We ran optPBE-vdW on Au3Mg2Sb [P-3m1] and found that its mean atomic volume is 20.2 Å3/atom.
We ran r2SCAN+rVV10 on HfSeTe [P3m1] (+2% biaxial strain in the (0001) plane) and found that its mean atomic volume is 28.9 Å3/atom.
When SnMgN2 [I-42d] (uniaxial strain ε = -1% along [100]) is calculated with PET-MAD-S 1.6 (machine-learned potential), the mean atomic volume is 14.0 Å3/atom.
When ScAgFr2Br2Cl4 [I4/mmm] is calculated with r²SCAN, the mean atomic volume is 30.9 Å3/atom.
We ran LDA on ZrTaSnS6 [P3m1] (at 1 GPa) and found that its mean atomic volume is 19.7 Å3/atom.
We ran BEEF-vdW on N2H8AtCl [F-43m] (under 3 GPa pressure) and found that its mean atomic volume is 11.4 Å3/atom.
We ran r²SCAN on TlKRb2I4 [P2/m] (uniaxial strain ε = -1.2% along [100]) and found that its mean atomic volume is 47.2 Å3/atom.
When beta-CdAg2I4 [I-42m] (+2.4% biaxial strain parallel to (100)) is calculated with PET-OMat-S (machine-learned potential), the mean atomic volume is 41.2 Å3/atom.
We ran r2SCAN+rVV10 on ZnPdRhIn [F-43m] and found that its mean atomic volume is 15.1 Å3/atom.
When Ni5Pt [Cmmm] is calculated with HSE06, the mean atomic volume is 12.4 Å3/atom.
When InTaS2 [P-6m2] (uniaxial strain ε = +2.4% along [0001]) is calculated with TM, the mean atomic volume is 20.7 Å3/atom.
When AgHfSc2 [P4/mmm] is calculated with optB88-vdW, the mean atomic volume is 21.2 Å3/atom.
We ran HSE06 on Sn3CdS4 [P4/mmm] and found that its mean atomic volume is 23.6 Å3/atom.
We ran r²SCAN on Zn3Au2CuPd6 [Cmmm] (under 20 GPa pressure) and found that its mean atomic volume is 13.3 Å3/atom.
When Zn5SSe4 [R3m] is calculated with PET-OMAD-S (machine-learned potential), the mean atomic volume is 21.7 Å3/atom.
When Cd2SeTe [R3m] (uniaxial strain ε = -2% along [0001]) is calculated with GGA-PBEsol, the mean atomic volume is 31.0 Å3/atom.